Computed values

We ran DFT-r2SCAN on a neutral Y vacancy (site 1 of 5) in La3Y12Sc [P4/mmm] (32-atom cell) and found that its average outward displacement of the defect's nearest neighbors is 0.040 Å and its max. displacement of host atoms is 0.089 Å.
We ran DFT-r2SCAN on a neutral Al-on-As antisite (site 1 of 4) in Ga5AlAs4Sb2 [Pmm2] (24-atom cell) and found that its average outward displacement of the defect's nearest neighbors is 0.030 Å and its max. displacement of host atoms is 0.060 Å.